DFT results

In the lab, O7PbTi3 (P21/m) shows a density of 5790 kg/m³ (monoclinic). Calculations on monoclinic O₇PbTi₃ (#11) with HSE06 yield a calculated least direct gap of 3.79 eV, a density of 5.77 g/cm³ and an energy above competing phases of -3 meV/atom. Experimentally, Mg2S4Sn (Pnma) has a band gap of 2.05 eV (orthorhombic, approximate). With HSE06, we obtain for olivine-type Mg₂S₄Sn a calculated least direct gap of 3.24 eV and a calculated band gap with spin-orbit coupling of 3.22 eV.